DFT results

decomposition of adsorbed Ti(HF)(NH)F2 to adsorbed Ti(NH)F2 and adsorbed HF on N/Ti-terminated TiN(100) | harmonic transition-state theory on r2SCAN+rVV10//rev-vdW-DF2 (remark: the same calculation in rev-vdW-DF2 missed its lab check on barriers; freeing the products takes more than this barrier; no saddle, as the path falls straight to the products; a reactant or product has no intact minimum) | log10 of the forward rate constant in s⁻¹ at 200 °C: 10.6 | log10 of the forward rate constant in s⁻¹ at 300 °C: 11.1 | log10 of the forward rate constant in s⁻¹ at 400 °C: 11.4